Computed values

Formula & Space group & Case & Functional & Remark & Result \\
\hline
transition state of the gas-phase abstraction Sc(Me-amd)Cp2 + OH → Sc(CH3NC(CH2)NCH3)Cp2 + H2O & - & doublet path; Me-amd: N,N'-dimethylacetamidinate & ωB97X-D3(BJ) & - & absolute value of the imaginary frequency 979 1/cm; C–O bond length (additional bond between the reactants) 2.53 Å; Mayer bond order for the additional inter-reactant C-O bond 0.12; Hirshfeld charge of the first reactant fragment 0.08 e; net spin population on the first reactant fragment 0.35 \\
hydroxylated wz-ZnO(0001) with 5.6 OH per nm² in bridging positions & - & band of the antisymmetric Si-C stretch of CH3 bonded to Si (mixed with the rock of CH3 bonded to Si; 2 modes per cell) at the reacting site after the step O-H* + SiMe3(NMe2) → O-SiMe3* + HNMe2, 1.1 nm² supercell & r2SCAN+rVV10 & such values missed their lab check in r2SCAN+rVV10; the slab has an unscreened polarization field; the product may have lower forms & harmonic frequency ω of the band's lowest-frequency mode 661 1/cm; upper end of the band's harmonic frequency range 675 1/cm \\
amorphous mixed oxide of indium, gallium and zinc in the atomic proportions 2:1:1 & - & O atom (neighbours Zn at 1.91 Å (which has 4 O), In at 2.09 Å (5 O), In at 2.16 Å (6 O), Ga at 2.31 Å (4 O); 2.34 Å from the defect) at an O vacancy (charge 0; the missing O was bonded to 1 In, 1 Ga and 2 Zn; nearest metals In at 1.5 Å, Ga at 1.8 Å, Zn at 1.8 Å, Zn at 2.8 Å and Ga at 3.7 Å), 1 eV line broadening, absolute energy scale set by the measured peak of ZnO & LAK with a full core hole on r2SCAN geometries & not checked against measurements; a learned potential made the glass & O K-edge XANES peak height (absolute cross section, peak 1 of 4) 0.95 Mb; cross section at the 2nd of 4 maxima in the O K-edge NEXAFS 0.94 Mb; O K-edge XANES intensity at the top of peak 3 of 4 (as a cross section) 0.58 Mb; oxygen K-edge X-ray absorption cross section at peak 4 of 4 0.44 Mb \\
bare θ-TaN(0001), ending in Ta & - & ordered monolayer of the thiol C18H38S (R-SH → RS* + ½ H2, R = octadecyl), 3.84 molecules per nm², 2 per cell & optB88-vdW on rev-vdW-DF2 geometries & this kind of calculation missed its lab check; such changes were mostly too negative; noisy by about 0.05 eV & ΔWF upon coating -1.87 eV \\
interstitial O near the interface of nitrided SiO2 on Si(110) & - & 1.9 Å into the Si from interface 1, bonded to 2 Si at charge 0, Fermi level at the VBM of Si, against O2 molecules & r2SCAN meta-GGA & one site in one model; not checked against measurements & formation energy (q = 0) -2.89 eV \\
adsorbate-free Ti(0001) & - & reaction SiH2Cl2 → SiH2Cl* + Cl* (dissociative adsorption), surface cell area 1.19 nm² & r2SCAN+rVV10 & other bonds change too; r2SCAN+rVV10's magnetism here may be an artefact & zero-point energy correction to the reaction energy from the separated reactants to the product -0.06 eV \\
W_Ti-doped cubic SrTiO₃ (Pm-3m) at 12.5% Ti-site occupancy (2.1×10^21 cm^-3) & - & regularly spaced neutral dopants, constrained to the pristine r2SCAN cell, no SO coupling & r2SCAN meta-GGA & not checked against measurements & free-electron density normalized to the dopant density (n/N_dop) 2 \\
clean hexagonal La₂O₃(0001) after uptake of 1.7 HBr/nm² & - & surface unit cell of 1.20 nm² & r2SCAN+rVV10 & from a provisional projection & mean ICOHP per H–O bond, added H with 1 O neighbours -9.38 eV; avg. H-O bond order from ICOBI, added H on 1 O 0.81 \\
NH₂ adsorbed on fluorinated bixbyite Y₂O₃(111) with 9.3 F per nm² & - & non-dissociative adsorption, θ = 0.52 nm⁻² & r2SCAN+rVV10 & one of several forms of this termination & adsorption-induced deformation energy of the surface 0.08 eV; adsorbate strain energy (distortion/interaction analysis) 0.02 eV; interaction energy of adsorbate and substrate frozen in their adsorbed geometries -0.93 eV; adsorption energy contribution from nonlocal vdW correlation -0.10 eV; adsorption ΔZPE 0.09 eV; largest harmonic wavenumber of the adsorbed species 3525 1/cm \\
Al₈SbAs₇ & F4̄3m, no. 216 & tin on the antimony site, alloy with an ordered atomic arrangement & DD-RSH-CAM & - & nearest-neighbor Sn-Al distance (charge state +1) 2.59 Å; displacement of Sn from the lattice site in charge state +1 0.09 Å; nearest-neighbor Sn-Al distance (charge state 0) 2.57 Å; displacement of Sn from the lattice site in charge state 0 0.08 Å; nearest-neighbor Sn-Al distance (charge state -1) 2.55 Å; displacement of Sn from the lattice site in charge state -1 0.01 Å \\
gaseous LiC11H28NOSi2, the monomer of Li2(hmds)2(C5H10O)2 (C5H10O has SMILES C1CCOCC1) & - & derived from the crystal (space group P21/c, 4 formula units per primitive cell) & rev-vdW-DF2 & - & molecular dipole moment 7.07 D \\
reaction Pt(CH3)3(Cp)* → Pt(cyclo[CCHCHCHCH])(CH3)3* + H* on Si-terminated PtSi(011) (axes b < a < c) precovered with 2.5 H per nm² & - & 1.58 nm² surface supercell & r2SCAN+rVV10//rev-vdW-DF2 & the same calculation in rev-vdW-DF2 missed its lab check on clean surfaces' barriers; any barrier to entering the layer is left out & apparent activation barrier, referenced to the gas-phase reactant -0.43 eV \\
H/Si₀.₅Ge₀.₅(100)-(2×1) with two H per dimer, one on each atom & - & N atom (in C6H18N3Sn; bonded to 2 C and Sn; one of 3 alike) of the adsorbed product of the step Si-H* + Sn(NMe2)4 → Si-Sn(NMe2)3* + HNMe2, areal coverage of 0.82 per square nanometer & HSE06 ΔSCF on r2SCAN+rVV10 geometries & not checked against measurements; one random arrangement of the alloy; the product may have lower forms & shift in N 1s binding energy from that of N bonded to 2 C and Sn in tetrakis(dimethylamido)tin(IV) vapour -1.40 eV \\
the transition state of the gas-phase protolysis Rh(C2H4)2(acac) + N2H4 → Rh(NH2NH)(C2H4)2 + Hacac & - & singlet path; Hacac: acetylacetone (enol), acac: acetylacetonate & ωB97X-D3(BJ) & - & bond-breaking Rh···O distance 2.16 Å; Mayer bond order of the breaking Rh–O bond 0.19; bond-breaking H···N distance 2.40 Å; Mayer bond order of the breaking H–N bond 0.00; length of the developing rhodium–nitrogen bond 1.98 Å; Mayer bond order between the bond-forming Rh and N atoms 0.68 \\
pre-reaction complex of the gas-phase ligand exchange ScHBr₂ + AlH₃ → ScH₂Br + AlH₂Br & - & singlet spin state & ωB97X-D3(BJ) & - & distance between the Al and Br atoms that become bonded in the reaction 4.50 Å; Mayer bond order (MBO) of the Al–Br bond created during the reaction 0.00 \\
hydroxylated α-cristobalite SiO₂(101) (single silanols, 4.9 OH/nm²) & - & N atom (in C8H12HfNO2; bonded to 2 C and Hf) of the adsorbed product of the step O-Hf(C5H5)(NMe2)2* + HCOOH → O-Hf(C5H5)(NMe2)(O2CH)* + HNMe2 (earlier: HfCp(NMe2)3 binds at O-H and loses NMe2 as HNMe2), areal coverage of 0.61 per square nanometer & HSE06 ΔSCF on r2SCAN+rVV10 geometries & not checked against measurements; the product may have lower forms & N 1s core-level shift (CLS) vs. N bonded to 2 C and Hf in gas-phase CpHf(NMe2)3, averaged over 3 such atoms 0.31 eV \\
SiHCl₃(ads) → SiCl₃(ads) + H(ads) on Si-terminated Mo₃Si(110), N(CH₃)₂-precovered at 3.7 nm⁻² & - & 1.35 nm² surface supercell & harmonic transition-state theory on RPBE//rev-vdW-DF2 & the layer rearranges into a higher form than its reference, and a lower one may exist; the search may have missed a lower arrangement of the layer; may be too fast, as any rise to the separated fragments isn't counted; the reactant is unbound in this method, so this means little & log₁₀ of the forward rate constant kf (s⁻¹) at 200 °C -1.1; log₁₀ of the forward rate constant kf (s⁻¹) at 300 °C 1.1; log₁₀ of the forward rate constant kf (s⁻¹) at 400 °C 2.7 \\
zinc-blende AlSb & - & carbon on the aluminum site, 1E20 defects/cc, defect charge -1, free-carrier scattering off & PBEsol (partly with r2SCAN force constants) + T-matrix and Boltzmann transport & the same calculation in r2SCAN missed its lab check on dopants that give free carriers; from a small supercell, whose images affect the defect strongly & average defect scattering rate of 0.5 THz phonons from mass contrast alone 0.0013 ns⁻¹; average defect scattering rate of 1 THz phonons from mass contrast alone 0.026 ns⁻¹; average defect scattering rate of 1.5 THz phonons from mass contrast alone 0.35 ns⁻¹; average defect scattering rate of 2 THz phonons from mass contrast alone 1.5 ns⁻¹; average defect scattering rate of 3 THz phonons from mass contrast alone 0.80 ns⁻¹ \\
amorphous mixed oxide of indium, gallium and zinc in the atomic proportions 1:2:1 & - & O atom (bonded to 1 In, 1 Ga and 1 Zn; 3.05 Å from the defect) at an O vacancy holding one H (charge +1; as H on metal; the missing O was bonded to 2 In and 1 Ga; nearest metals Ga at 1.9 Å, In at 2.3 Å, In at 2.3 Å, Zn at 3.0 Å and In at 3.7 Å) & HSE06 on r2SCAN geometries & such values missed their lab check; a learned potential made the glass & nuclear quadrupole coupling constant C_Q of ¹⁷O 5.65 MHz \\
H-modified W(110) (1.2 H nm⁻² added to the bare surface) & - & recoil ejection of W from the surface, surface-normal outward recoil, W with 10 W-W / 1 W-H bonds to the surface, 1.10 Å below the topmost atom, lateral cell 0.85 nm², 0 K & r2SCAN+rVV10 on r2SCAN geometries & the same calculation in r2SCAN missed its lab check on differences between elements' cohesive energies; the free atom's calculated spin isn't the real one's & energy required to fully detach neutral W without re-optimisation of any atomic positions 10.43 eV \\
one extra Ni atom in porous carbon-doped silicon oxide (SiCOH) with two methyl groups for each three Si & - & q = +1, midgap Fermi level, mean over the most stable site in each supercell & DD-PBE0 on r2SCAN geometries & not checked against measurements; the glass is a bond-switching model & solution energy (atomic Ni reference) -1.92 eV \\
In-doped ZnTe (F-43m, 5.6×10²⁰ cm⁻³, 3.12% of Zn sites substituted) & - & without spin-orbit coupling, r2SCAN+rVV10 cell size and shape kept as before doping, periodically spaced neutral dopants & LAK on r2SCAN geometries & not checked against measurements & host-core-aligned shift of the valence band maximum (VBM) with doping 0.004 eV; VBM spectral weight 99 %; In character at the top of the valence band 0.4 %; valence band edge spin splitting (minority minus majority) 0.011 eV \\
polar orthorhombic (Pca21) Hf₀.₇₅Zr₀.₂₅O₂ with Ge on 6.25% of the cation sites & - & at zero stress, one Hf₂₃Zr₇Ge₂O₆₄ SQS realization, spatially uniform switching, roles of polar and spacer layers exchanged & r2SCAN meta-GGA & not checked against measurements & energy offset of the reversed-polarization state from the starting state, without dopant migration -1.6 meV per formula unit; ferroelectric polarization Ps along c, half of the total reversal 2P_s 41.7 μC cm⁻² \\
the gas-phase dissociative ionization e⁻ + BH2(NiPr2) → BH2⁺ + NiPr2 + 2 e⁻ & - & - & B2GP-PLYP-D3(BJ)//ωB97X-D3(BJ) & not checked against measurements & Eth (thermochemical, 0 K) 13.72 eV \\